First-principles data

Compound, Space group, System, experimental value, Functional, Remark, m_e* [m₀]
K2AgBi, "Cmcm, no. 63", -0.75% uniaxial strain along [100], -, DFT (PBEsol), -, 0.17
MgZn2O3, "Cm, no. 8", -, -, DFT-LDA, -, 0.22
In2AlN3, "P3m1, no. 156", -2% biaxial strain in the (0001) plane, -, DFT (PBE), doubtful: the gap is so narrow that the bands may be inverted, 0.06
defect chalcopyrite CdIn2Te4, I-4, +1.6% uniaxial strain along [001], "unstrained CdIn2Te4 (I-4): electron mass 0.15 m_e (approximate, thermoelectric power)", DFT-LDA, -, 0.08
A-La2O3, -, "+1.6% biaxial strain in the (0001) plane, other dimensions held", -, r2SCAN meta-GGA, -, 1.27
HfWO5, C2, -, -, r2SCAN meta-GGA, doubtful, 2.33
AgLiTa2O6, R3, -, -, MS2, -, 1.20
LaLuAl2O6, "I-42m, no. 121", -, -, r2SCAN meta-GGA, -, 0.69